Q: What does GGA-PBEsol give for a neutral K-site vacancy (site 1 of 2) in BiNb2K3O9 (P-3m1, #164) (periodic cell with 30 atoms) (remark: doubtful)?
A: The total spin magnetic moment of the cell is 0.217 Bohr magnetons and the maximum local spin moment is 0.032 Bohr magnetons.

Task: estimate the r²SCAN result for a (001)-oriented surface of CoIr6Ru5 (Immm, #71) (film 17.0 angstroms in thickness).
Answer: net magnetization 0.3 μB/atom

Task: estimate the HSE result for IrLi4O4 (I4/m, #87) (remark: not the ground state; doubtful: two programs disagree under PBEsol).
Answer: net magnetization 0.3 μB/atom

Q: What does r²SCAN give for Al8NiCoRh6 (I4/mmm, #139)?
A: The volume is 13 Å^3/atom.

Q: What does TASK give for a neutral Al-site vacancy in Sn2Al3CoZr3 (P31m, #157) (periodic cell with 27 atoms)?
A: The DOS near E_F (about ±0.4 eV) is 0.461 states/eV per atom, the spin polarization around the Fermi energy is 12.17 %, the total spin magnetic moment of the cell is 4.269 Bohr magnetons and the maximum local spin moment is 1.167 Bohr magnetons.

Task: estimate the HSE result for a (11-20)-oriented surface of AuSb (R-3m, #166) (film 8.2 angstroms in thickness).
Answer: workfunction 4.5 eV

Task: estimate the r²SCAN+D4 result for a neutral Zn-site vacancy in In4ZnCdO8 (R3m, #160) (periodic cell with 56 atoms).
Answer: total spin magnetic moment of the cell 2 Bohr magnetons and maximum local spin moment 0.141 Bohr magnetons

Task: estimate the rVV10 result for α-CuP2O4H4.
Answer: maximum local spin moment 0.660 Bohr magnetons